{"formula": "SnGe4Si", "sg": "Cm, monoclinic", "xc": "r2SCANh", "calculated widest gap near the Fermi level [eV]": 0.767, "calculated gap between filled and empty levels [eV]": 0.767}
{"formula": "PbMn2I6", "sg": "C2/m, monoclinic", "xc": "RS-DDH", "calculated widest gap near the Fermi level [eV]": 3.540, "calculated gap between filled and empty levels [eV]": 3.540, "largest spin moment on one atom [μB]": 4.691}